DFT results

cubic HfZrIr₆B (space group F4̄3m)
functional: WC
remark: doubtful: it includes the strain energy of another functional's geometry
ΔH_mix relative to Zr₂Ir₆B (Fm3̄m) and Hf₂Ir₆B (Fm3̄m): 0.371 meV per atom